Calculated properties

[DFT-HSE06] H_i point defect near the interface of a-Y2O3 on a-SiO2, within amorphous SiO2, 2.0 Å off interface 1, attached to 1 O in charge state q = +1, to 1 Si in charge state q = -1 (remark: one site in one model; a metastable level; includes a wider rearrangement of the stack; the H stays a proton, with its electrons on the stack's own atoms; this method missed its lab check; includes rebonding): vertical transition level relative to the a-Y2O3 valence band maximum, q = 0 → +1 = 2.68 eV, structural relaxation energy after vertical charging, q = 0 to q = +1 = 2.18 eV, configuration-coordinate difference ΔQ between the +1 and 0 charge states = 11.5 amu^½ Å